Simulation summary

Formula; Symmetry; Method; Elastic stiffness constant C33 [GPa]; Elastic stiffness constant C44 [GPa]; ν_VRH; Polycrystalline longitudinal sound velocity [km s⁻¹]; Speed of sound (shear waves, polycrystal) [km s⁻¹]; Elastic Debye temperature θD [K]
VCo2Ga3; P4/mmm; PBEsol; 220.7; 128.4; 0.309; 5.837; 3.067; 443.9